Calculated properties

tetragonal ZrAl3 intermetallic (I4/mmm), D0_23, relaxed tension along [100] by DFT-PBEsol => Cauchy stress at 1% tensile strain 1.90 GPa, Cauchy stress at 2.5% tensile strain 4.66 GPa, Cauchy stress at 5% tensile strain 8.87 GPa, Cauchy stress at 7.5% tensile strain 12.5 GPa, Cauchy stress at 10% tensile strain 15.6 GPa
cubic GaSb (gallium antimonide) (F-43m), [210] tensile deformation with full transverse and shear relaxation by RPBE => Cauchy stress at 30% tensile strain 7.39 GPa
W (Im-3m), ordered Bi-for-W substitution (1 per 16 W sites), W15Bi (Pm-3m), neutral cell, [100] uniaxial tension with lateral and shear stresses relaxed by RPBE => Cauchy stress at 15% tensile strain 19.2 GPa, Cauchy stress at 17.5% tensile strain 18.7 GPa